Calculated properties

tetragonal Zr2TiSiO8 (I-4m2, No. 119)
functional: MACE-MPA-0 (machine-learned potential)
single-crystal elastic constant C44: 53.68 GPa
ν_VRH: 0.337
longitudinal sound speed in the polycrystalline material: 8.082 km/s
polycrystalline shear wave velocity: 4.012 km/s
Debye temperature from elastic wave velocities: 584.4 K

MnFeCo (P3m1)
functional: PET-OMat-S (machine-learned potential)
single-crystal elastic constant C44: 109.9 GPa
ν_VRH: 0.232
longitudinal sound speed in the polycrystalline material: 6.252 km/s
polycrystalline shear wave velocity: 3.694 km/s
Debye temperature from elastic wave velocities: 560.0 K

tetragonal TiMoN (I-4m2, No. 119)
functional: MACE-MPA-0 (machine-learned potential)
single-crystal elastic constant C44: 86.82 GPa
ν_VRH: 0.319
longitudinal sound speed in the polycrystalline material: 6.585 km/s
polycrystalline shear wave velocity: 3.394 km/s
Debye temperature from elastic wave velocities: 491.4 K

tetragonal ordered ZnSe0.5Te0.5 (P-4m2, No. 115)
functional: Stillinger-Weber (force field)
single-crystal elastic constant C44: 37.03 GPa
ν_VRH: 0.315
longitudinal sound speed in the polycrystalline material: 4.637 km/s
polycrystalline shear wave velocity: 2.410 km/s
Debye temperature from elastic wave velocities: 272.3 K

rhombohedral ordered Cd0.2Zn0.8S0.8Te0.2 (R3m, No. 160)
functional: MACE-MPA-0 (machine-learned potential)
single-crystal elastic constant C44: 18.02 GPa
ν_VRH: 0.322
longitudinal sound speed in the polycrystalline material: 4.287 km/s
polycrystalline shear wave velocity: 2.196 km/s
Debye temperature from elastic wave velocities: 257.0 K

rhombohedral ordered In1.5Al0.5O3 (R3, No. 146)
functional: MACE-MPA-0 (machine-learned potential)
single-crystal elastic constant C44: 71.91 GPa
ν_VRH: 0.301
longitudinal sound speed in the polycrystalline material: 6.383 km/s
polycrystalline shear wave velocity: 3.403 km/s
Debye temperature from elastic wave velocities: 495.8 K

rhombohedral ordered CdSe0.5Te0.125S0.375 (R3m, No. 160)
functional: Stillinger-Weber (force field)
single-crystal elastic constant C44: 30.05 GPa
ω_max(Γ) of the simulation cell: 353.9 1/cm
ΔH_mix relative to Cd2SeTe (R3m) and Cd2SeS (R3m): 8.579 meV per atom

trigonal In2Al4AsP5 (P3m1, No. 156)
functional: PET-OMat-S (machine-learned potential)
single-crystal elastic constant C44: 33.65 GPa
ω_max(Γ) of the simulation cell: 444.0 1/cm
ΔH_mix relative to InAl2As3 (P3m1) and InAl2P3 (P3m1): 5.306 meV per atom
ν_VRH: 0.267
empirical-model Hv: 5.899 GPa
longitudinal sound speed in the polycrystalline material: 6.007 km/s

ScAlO3 (R3c)
functional: MACE-MPA-0+D3(BJ) (machine-learned potential)
single-crystal elastic constant C44: 105.7 GPa
ν_VRH: 0.259
longitudinal sound speed in the polycrystalline material: 8.916 km/s
polycrystalline shear wave velocity: 5.086 km/s
Debye temperature from elastic wave velocities: 786.6 K
experiment: ScAlO3 (Pnma): transverse speed of sound 4.86 km/s (polycrystal, bulk density 4.15 g/cm3); ScAlO3 (perovskite, Pnma): longitudinal speed of sound 10.08 km/s (isotropic aggregate)

tetragonal La2AuZn (P4/mmm, No. 123)
functional: PET-OMat-S (machine-learned potential)
single-crystal elastic constant C44: 21.51 GPa
ν_VRH: 0.332
longitudinal sound speed in the polycrystalline material: 3.035 km/s
polycrystalline shear wave velocity: 1.523 km/s
Debye temperature from elastic wave velocities: 169.9 K

hexagonal La2AgCuSi2 (P-6m2, No. 187)
functional: MACE-MPA-0 (machine-learned potential)
single-crystal elastic constant C44: 28.28 GPa

tetragonal NaGaTe2 (I4/mcm, No. 140)
functional: PBEsol
single-crystal elastic constant C44: 11.40 GPa
ν_VRH: 0.320